Computed values

[LDA] α-In2Se3-type monolayer of AlGaSSe2 with Se-Al-S-Ga-Se stacking from the bottom, polar form: fourfold metal down, structure: reversed, fourfold metal up, lattice of the polar form (remark: not checked against measurements): VBM energy with the top-side vacuum level set to zero = -4.803 eV, CBM vs. vacuum (top surface) = -3.574 eV
[RPBE on PBEsol geometries] Al [Fm-3m], Zr on Al's site at the 1/2⟨110⟩ 60° dislocation, Burgers vector 1/2⟨110⟩, line along ⟨110⟩, glide plane (111), one defect per 8.5 Å of line (remark: the same calculation in r2SCAN missed its lab check): defect–dislocation binding energy, positive for attraction = 0.21 eV
[rev-vdW-DF2] sublimation 1/2 Ag2(thd)2(PEt3)2(s) → AgC17H34O2P(g), molecular solid, P-1, 2 f.u. per primitive cell (remark: this method missed its lab check on differences between like compounds; probably too high, as the crystal has no thermal expansion or disorder; a very soft mode may overstate the entropy and pressure): Δ_subS at 298 K and 1 bar = 270 J/(mol K)
[r2SCAN] H interstitial in amorphous In-Si-Zn-O (In:Si:Zn = 3:1:2), structure 3, 145 atoms per cell, EF = EC, μ = ½E(H2) (remark: a learned potential made the glass; the activation energy is too high, to judge by measurements on In-Ga-Zn oxides): ΔEf(min) + ΔEm(long-range) for charge state +1 = 0.07 eV
[PBE0-D3(BJ)/SMD//B3LYP-D4] attack of H3PO4(aq) that breaks the Si–N bond of SiF3-NHSiF3 (a cluster representing silicon nitride), associative pathway, 3 additional explicit waters, etchant concentration 1 mol/L (remark: this method missed its lab check): Gibbs free energy of the reactant complex relative to the separated reactants at 25 °C = 27.4 kJ mol⁻¹, ΔG(separated reactants → TS1) for Si-O formation with 2 H transfers at 25 °C = 31.4 kJ mol⁻¹, Gibbs free energy at 25 °C of adduct intermediate Int1 referenced to the infinitely separated reactants = -17.5 kJ mol⁻¹, Gibbs free energy of TS2 (Si–O bond formation) relative to the separated reactants at 25 °C = 22.5 kJ mol⁻¹, G_rel of intermediate 2 (adduct, 25 °C, reference: reactants at infinite separation) = 14.7 kJ mol⁻¹, free energy of the H-transfer transition state TS3 relative to the isolated reactants at 25 °C = 27.7 kJ mol⁻¹
[optB88-vdW on rev-vdW-DF2 geometries] clean Ni(111) single-crystal surface, ordered monolayer of the thiol C18H38S (R-SH → RS* + ½ H2, R = octadecyl), 3.85 × 10¹⁴ molecules/cm², 1 per cell (remark: not checked against measurements; noisy by about 0.05 eV): work function of the surface without the monolayer = 5.40 eV
[PBEsol ΔSCF on HSE06 geometries] GaN with SiO2 films on its polar faces, added F atom (bonded to 1 Ga at 1.77 Å; 1.0 Å into the amorphous SiO2 from the interface at the Ga face (0001) of GaN) at an O vacancy with added 2 F (charge 0; 0.9 Å into the amorphous SiO2 from the interface at the Ga face (0001) of GaN) in a stack (remark: atoms' shifts narrowly missed their lab check; one small model of the interface): F 1s BE referenced to the GaN VBM (calibrated to a single experimental peak) = 682.45 eV
[transition-state theory on RPBE//r2SCAN+rVV10] α-cristobalite SiO2(101) with 4.9 single silanols per nm², reaction O-SiH2(NEt2)* + H2 → O-SiH3* + HNEt2 (co-reactant's ligand exchange; following O-H* + SiH2(NEt2)2 → O-SiH2(NEt2)* + HNEt2; the grafted Si is bonded to one O of the surface), 1.63 nm² cell (remark: r2SCAN+rVV10 missed its lab check on barriers; a lower path may exist): decadic logarithm of the rate of passage over the barrier (s⁻¹ per empty site) starting from gas at 1 Torr and 100 °C = -23.3, decadic logarithm of the rate of passage over the barrier (s⁻¹ per empty site) starting from gas at 1 Torr and 200 °C = -17.5, decadic logarithm of the rate of passage over the barrier (s⁻¹ per empty site) starting from gas at 1 Torr and 300 °C = -13.8, decadic logarithm of the rate of passage over the barrier (s⁻¹ per empty site) starting from gas at 1 Torr and 400 °C = -11.2
[r2SCAN+rVV10] Mg in place of Si at the coincident-lattice interface between the Si-terminated (111) face of CoSi2 and a graphene bilayer, substituting for Si 4.6 Å from the interface plane, one solute atom per 1.10 nm², matched at 3:7 surface cells, rotated by 10.9°, graphene strained by 0.1% and 0.1% (remark: not checked against measurements; an idealized interface, with no sites tried inside the graphene): segregation energy E_seg (zero: solute substituting in bulk CoSi2, negative: bound) = -0.11 eV
[rev-vdW-DF2] the reaction Ru(C2H5)Cp(CO)2* → Ru(cyclo[CCHCHCHCH])(C2H5)(CO)2* + H* on Ru(0001) precovered with 10.1 O per nm², 1.59 nm² cell (remark: this method missed its lab check on clean surfaces' barriers): activation energy from the adsorbed reactant = 1.24 eV
[r2SCAN] orthorhombic ZrO2 [No. 29], polar orthorhombic cell, lattice parameters b < c < a, [010] uniaxial tension, remaining stresses fully relaxed: ΔV/V0 at 1% tensile strain = 0.4 %, ΔV/V0 at 2.5% tensile strain = 1.1 %, ΔV/V0 at 5% tensile strain = 2.3 %, ΔV/V0 at 7.5% tensile strain = 3.4 %, ΔV/V0 at 10% tensile strain = 4.4 %, ΔV/V0 at 12.5% tensile strain = 5.1 %
[HSE06 on r2SCAN geometries] amorphous In-Ga-Zn-O (In:Ga:Zn = 3:2:1), Zn atom (bonded to 4 O; 3.71 Å from the defect) at an O vacancy with one H 2.8 Å away (charge -1; as H on metal; the missing O was bonded to 4 In; the metals nearest to the vacant site are In at 1.7 Å, In at 2.0 Å, In at 2.2 Å, In at 2.4 Å and Ga at 3.4 Å) (remark: such values missed their lab check; a learned potential made the glass; it may ionize in a larger cell; metals trap two of the electrons, and in HSE06 such forms are almost never as stable as charge +1; the sign means little, as η is near 1): ⁶⁷Zn quadrupole coupling constant (C_Q) = -22.8 MHz